Computed values

According to DFT (r2SCAN), Ni2ZnSi2 in P-3m1, no. 164 has an orbital-resolved DOS at E_F for Ni 3d (eV⁻¹ per Ni atom) of 0.25, an orbital-resolved DOS at E_F for Zn 3d (eV⁻¹ per Zn atom) of 0.009 and an orbital-resolved DOS at E_F for Si 3p (eV⁻¹ per Si atom) of 0.21.
At the DFT (r2SCAN) level, Zr6Ga2B in P-62m, no. 189 shows an orbital-resolved DOS at E_F for Zr 4d (eV⁻¹ per Zr atom) of 1.36, an orbital-resolved DOS at E_F for Ga 4s (eV⁻¹ per Ga atom) of 0.025, an orbital-resolved DOS at E_F for Ga 4p (eV⁻¹ per Ga atom) of 0.51 and an orbital-resolved DOS at E_F for B 2p (eV⁻¹ per B atom) of 0.39.
According to DFT (r2SCAN), FeCoIr2 in P4/mmm, no. 123 has an orbital-resolved DOS at E_F for Fe 3d (eV⁻¹ per Fe atom) of 0.29, an orbital-resolved DOS at E_F for Co 3d (eV⁻¹ per Co atom) of 0.72 and an orbital-resolved DOS at E_F for Ir 5d (eV⁻¹ per Ir atom) of 0.59.
At the DFT (r2SCAN) level, TiSiAs in P4/nmm shows an orbital-resolved DOS at E_F for Ti 3d (eV⁻¹ per Ti atom) of 0.63, an orbital-resolved DOS at E_F for Si 3p (eV⁻¹ per Si atom) of 0.14, an orbital-resolved DOS at E_F for As 4s (eV⁻¹ per As atom) of 0.007 and an orbital-resolved DOS at E_F for As 4p (eV⁻¹ per As atom) of 0.22.
At the DFT (r2SCAN) level, Hf2Pt3Zn2 in C2/m, no. 12 shows an orbital-resolved DOS at E_F for Hf 5d (eV⁻¹ per Hf atom) of 0.47, an orbital-resolved DOS at E_F for Pt 5d (eV⁻¹ per Pt atom) of 0.17 and an orbital-resolved DOS at E_F for Zn 3d (eV⁻¹ per Zn atom) of 0.004.
At the DFT (r2SCAN) level, FeCo7 in P4/mmm, no. 123 shows an orbital-resolved DOS at E_F for Fe 3d (eV⁻¹ per Fe atom) of 0.41 and an orbital-resolved DOS at E_F for Co 3d (eV⁻¹ per Co atom) of 0.45.
At the DFT (r2SCAN) level, LaIr2Al10 in Cmcm, no. 63 shows an orbital-resolved DOS at E_F for La 5d (eV⁻¹ per La atom) of 0.64, an orbital-resolved DOS at E_F for La 4f (eV⁻¹ per La atom) of 0.11, an orbital-resolved DOS at E_F for Ir 5d (eV⁻¹ per Ir atom) of 0.27 and an orbital-resolved DOS at E_F for Al 3p (eV⁻¹ per Al atom) of 0.18.
At the DFT (r2SCAN) level, Pt6AlSn in P4/mmm, no. 123 shows an orbital-resolved DOS at E_F for Pt 5d (eV⁻¹ per Pt atom) of 0.62, an orbital-resolved DOS at E_F for Al 3p (eV⁻¹ per Al atom) of 0.011, an orbital-resolved DOS at E_F for Sn 5s (eV⁻¹ per Sn atom) of 0.002 and an orbital-resolved DOS at E_F for Sn 5p (eV⁻¹ per Sn atom) of 0.016.
According to r²SCAN+rVV10, CrGeOS in Amm2, no. 38 has an orbital-resolved DOS at E_F for Cr 3d (eV⁻¹ per Cr atom) of 0.23, an orbital-resolved DOS at E_F for Ge 4s (eV⁻¹ per Ge atom) of 0.038, an orbital-resolved DOS at E_F for Ge 4p (eV⁻¹ per Ge atom) of 0.37, an orbital-resolved DOS at E_F for O 2p (eV⁻¹ per O atom) of 0.084 and an orbital-resolved DOS at E_F for S 3p (eV⁻¹ per S atom) of 0.094.
At the DFT (r2SCAN) level, Mg3Al2 in Cmmm, no. 65 shows an orbital-resolved DOS at E_F for Al 3p (eV⁻¹ per Al atom) of 0.43.
According to DFT (r2SCAN), half-Heusler ErPtBi has an orbital-resolved DOS at E_F for Er 5d (eV⁻¹ per Er atom) of 0.035, an orbital-resolved DOS at E_F for Pt 5d (eV⁻¹ per Pt atom) of 0.001, an orbital-resolved DOS at E_F for Bi 6s (eV⁻¹ per Bi atom) of 0.003 and an orbital-resolved DOS at E_F for Bi 6p (eV⁻¹ per Bi atom) of 0.009.
According to DFT (r2SCAN), La2Co2Ge in C2/c has an orbital-resolved DOS at E_F for La 5d (eV⁻¹ per La atom) of 0.44, an orbital-resolved DOS at E_F for La 4f (eV⁻¹ per La atom) of 0.065, an orbital-resolved DOS at E_F for Co 3d (eV⁻¹ per Co atom) of 0.79, an orbital-resolved DOS at E_F for Ge 4s (eV⁻¹ per Ge atom) of 0.022 and an orbital-resolved DOS at E_F for Ge 4p (eV⁻¹ per Ge atom) of 0.29.
At the DFT (r2SCAN) level, La3Ag5Al6 in Pmmn, no. 59 shows an orbital-resolved DOS at E_F for La 5d (eV⁻¹ per La atom) of 0.93, an orbital-resolved DOS at E_F for La 4f (eV⁻¹ per La atom) of 0.088, an orbital-resolved DOS at E_F for Ag 4d (eV⁻¹ per Ag atom) of 0.075 and an orbital-resolved DOS at E_F for Al 3p (eV⁻¹ per Al atom) of 0.46.
At the DFT (r2SCAN) level, La2Ni6ZnGe in C2/m, no. 12 shows an orbital-resolved DOS at E_F for La 5d (eV⁻¹ per La atom) of 0.51, an orbital-resolved DOS at E_F for La 4f (eV⁻¹ per La atom) of 0.057, an orbital-resolved DOS at E_F for Ni 3d (eV⁻¹ per Ni atom) of 0.54, an orbital-resolved DOS at E_F for Zn 3d (eV⁻¹ per Zn atom) of 0.017, an orbital-resolved DOS at E_F for Ge 4s (eV⁻¹ per Ge atom) of 0.045 and an orbital-resolved DOS at E_F for Ge 4p (eV⁻¹ per Ge atom) of 0.62.
At the DFT (r2SCAN) level, Sc2Ru3Ga2 in C2/m, no. 12 shows an orbital-resolved DOS at E_F for Sc 3d (eV⁻¹ per Sc atom) of 0.17, an orbital-resolved DOS at E_F for Ru 4d (eV⁻¹ per Ru atom) of 0.37, an orbital-resolved DOS at E_F for Ga 4s (eV⁻¹ per Ga atom) of 0.016 and an orbital-resolved DOS at E_F for Ga 4p (eV⁻¹ per Ga atom) of 0.13.
According to DFT (r2SCAN), Cu2NiGe in I4/mmm has an orbital-resolved DOS at E_F for Cu 3d (eV⁻¹ per Cu atom) of 0.10, an orbital-resolved DOS at E_F for Ni 3d (eV⁻¹ per Ni atom) of 0.42, an orbital-resolved DOS at E_F for Ge 4s (eV⁻¹ per Ge atom) of 0.071 and an orbital-resolved DOS at E_F for Ge 4p (eV⁻¹ per Ge atom) of 0.34.
According to DFT (r2SCAN), CaRu2GeSi in I4mm, no. 107 has an orbital-resolved DOS at E_F for Ca 3d (eV⁻¹ per Ca atom) of 0.20, an orbital-resolved DOS at E_F for Ru 4d (eV⁻¹ per Ru atom) of 0.47, an orbital-resolved DOS at E_F for Ge 4s (eV⁻¹ per Ge atom) of 0.030, an orbital-resolved DOS at E_F for Ge 4p (eV⁻¹ per Ge atom) of 0.18 and an orbital-resolved DOS at E_F for Si 3p (eV⁻¹ per Si atom) of 0.16.
At the DFT (r2SCAN) level, BaInGa2Ge in Imm2 shows an orbital-resolved DOS at E_F for Ge 4p (eV⁻¹ per Ge atom) of 0.13.
At the DFT (r2SCAN) level, Fr4NaHg3F12 in Im-3m shows an orbital-resolved DOS at E_F for Hg 5d (eV⁻¹ per Hg atom) of 0.61 and an orbital-resolved DOS at E_F for F 2p (eV⁻¹ per F atom) of 0.30.
At the DFT (r2SCAN) level, Sc2Hf4C3S3 in C2/c, no. 15 shows an orbital-resolved DOS at E_F for Sc 3d (eV⁻¹ per Sc atom) of 0.53, an orbital-resolved DOS at E_F for Hf 5d (eV⁻¹ per Hf atom) of 0.66, an orbital-resolved DOS at E_F for C 2p (eV⁻¹ per C atom) of 0.075 and an orbital-resolved DOS at E_F for S 3p (eV⁻¹ per S atom) of 0.058.
According to DFT (r2SCAN), Yb2FeC4 in Ibam has an orbital-resolved DOS at E_F for Yb 5d (eV⁻¹ per Yb atom) of 0.21, an orbital-resolved DOS at E_F for Yb 4f (eV⁻¹ per Yb atom) of 1.76, an orbital-resolved DOS at E_F for Fe 3d (eV⁻¹ per Fe atom) of 0.58 and an orbital-resolved DOS at E_F for C 2p (eV⁻¹ per C atom) of 0.15.
According to DFT (r2SCAN), TiTaFeRu in P4mm has an orbital-resolved DOS at E_F for Ti 3d (eV⁻¹ per Ti atom) of 0.51, an orbital-resolved DOS at E_F for Ta 5d (eV⁻¹ per Ta atom) of 0.55, an orbital-resolved DOS at E_F for Fe 3d (eV⁻¹ per Fe atom) of 0.54 and an orbital-resolved DOS at E_F for Ru 4d (eV⁻¹ per Ru atom) of 0.23.
At the DFT (r2SCAN) level, Zr3Rh4Si4 in Immm, no. 71 shows an orbital-resolved DOS at E_F for Zr 4d (eV⁻¹ per Zr atom) of 0.68, an orbital-resolved DOS at E_F for Rh 4d (eV⁻¹ per Rh atom) of 0.50 and an orbital-resolved DOS at E_F for Si 3p (eV⁻¹ per Si atom) of 0.29.
At the r²SCAN+rVV10 level, In6SnBi4 in P-6m2, no. 187 shows an orbital-resolved DOS at E_F for In 5s (eV⁻¹ per In atom) of 0.11, an orbital-resolved DOS at E_F for In 5p (eV⁻¹ per In atom) of 0.24, an orbital-resolved DOS at E_F for Sn 5s (eV⁻¹ per Sn atom) of 0.057, an orbital-resolved DOS at E_F for Sn 5p (eV⁻¹ per Sn atom) of 0.56, an orbital-resolved DOS at E_F for Bi 6s (eV⁻¹ per Bi atom) of 0.037 and an orbital-resolved DOS at E_F for Bi 6p (eV⁻¹ per Bi atom) of 0.46.